Calculated properties

Q: What does hybrid DFT (HSE06) give for Ru_Zr in polar orthorhombic ZrO₂?
A: The r_min(Ru–O), charge state q = +3 is 1.69 Å, the off-center distance of the Ru dopant, charge state +3 is 0.29 Å, the r_min(Ru–O), charge state q = +2 is 1.75 Å, the off-center distance of the Ru dopant, charge state +2 is 0.27 Å, the r_min(Ru–O), charge state q = +1 is 1.87 Å and the off-center distance of the Ru dopant, charge state +1 is 0.31 Å.

Q: What does hybrid DFT (HSE06) give for Ru_Be in wurtzite BeO (space group P6₃mc, #186)?
A: The r_min(Ru–O), charge state q = +3 is 1.75 Å, the off-center distance of the Ru dopant, charge state +3 is 0.30 Å, the r_min(Ru–O), charge state q = +2 is 1.83 Å, the off-center distance of the Ru dopant, charge state +2 is 0.27 Å, the r_min(Ru–O), charge state q = +1 is 1.91 Å and the off-center distance of the Ru dopant, charge state +1 is 0.30 Å.

Q: What does hybrid DFT (HSE06) give for Ru on W's site in WO3 (space group P21/c)?
A: The r_min(Ru–O), charge state q = -1 is 1.77 Å, the off-center distance of the Ru dopant, charge state -1 is 0.13 Å, the r_min(Ru–O), charge state q = -2 is 1.78 Å, the off-center distance of the Ru dopant, charge state -2 is 0.13 Å, the r_min(Ru–O), charge state q = -3 is 1.91 Å and the off-center distance of the Ru dopant, charge state -3 is 0.15 Å.

Task: estimate the DD-RSH-CAM result for Ru on Nb's site in ferroelectric LiNbO3 (space group R3c).
Answer: r_min(Ru–O), charge state q = +3 1.72 Å, off-center distance of the Ru dopant, charge state +3 0.31 Å, r_min(Ru–O), charge state q = +2 1.78 Å, off-center distance of the Ru dopant, charge state +2 0.28 Å, r_min(Ru–O), charge state q = +1 1.80 Å and off-center distance of the Ru dopant, charge state +1 0.19 Å

Q: What does hybrid DFT (HSE06) give for Ru_Ti in anatase TiO₂ (space group I4₁/amd, #141)?
A: The r_min(Ru–O), charge state q = -2 is 2.02 Å and the off-center distance of the Ru dopant, charge state -2 is 0.15 Å.

Task: estimate the DFT (r2SCAN) result for Ruᵢ in cubic perovskite SrTiO₃.
Answer: r_min(Ru–O), charge state q = +4 1.91 Å, r_min(Ru–O), charge state q = +3 1.94 Å, r_min(Ru–O), charge state q = +1 2.02 Å and r_min(Ru–O), charge state q = 0 2.09 Å

Q: What does DFT (r2SCAN) give for Ru on La's site in hexagonal La2O3 (space group P-3m1)?
A: The r_min(Ru–O), charge state q = 0 is 1.94 Å, the off-center distance of the Ru dopant, charge state 0 is 0.96 Å, the r_min(Ru–O), charge state q = -1 is 1.95 Å, the off-center distance of the Ru dopant, charge state -1 is 1.07 Å, the r_min(Ru–O), charge state q = -2 is 2.03 Å and the off-center distance of the Ru dopant, charge state -2 is 1.19 Å.

Q: What does DFT (r2SCAN) give for Ru on Hf's site in monoclinic HfO2 (space group P21/c)?
A: The r_min(Ru–O), charge state q = +3 is 1.85 Å, the off-center distance of the Ru dopant, charge state +3 is 0.05 Å, the r_min(Ru–O), charge state q = -1 is 2.01 Å, the off-center distance of the Ru dopant, charge state -1 is 0.21 Å, the r_min(Ru–O), charge state q = -2 is 2.04 Å and the off-center distance of the Ru dopant, charge state -2 is 0.31 Å.

Q: What does DFT (r2SCAN) give for Ru on Ta's site in ferroelectric LiTaO3 (space group R3c)?
A: The r_min(Ru–O), charge state q = +3 is 1.80 Å, the off-center distance of the Ru dopant, charge state +3 is 0.08 Å, the r_min(Ru–O), charge state q = +2 is 1.80 Å, the off-center distance of the Ru dopant, charge state +2 is 0.05 Å, the r_min(Ru–O), charge state q = +1 is 1.85 Å and the off-center distance of the Ru dopant, charge state +1 is 0.04 Å.

Task: estimate the DFT (r2SCAN) result for Ru_Ge in α-quartz GeO₂ (space group P3₁21, #152).
Answer: r_min(Ru–O), charge state q = +3 1.68 Å, off-center distance of the Ru dopant, charge state +3 0.10 Å, r_min(Ru–O), charge state q = +2 1.67 Å, off-center distance of the Ru dopant, charge state +2 0.20 Å, r_min(Ru–O), charge state q = +1 1.80 Å and off-center distance of the Ru dopant, charge state +1 0.29 Å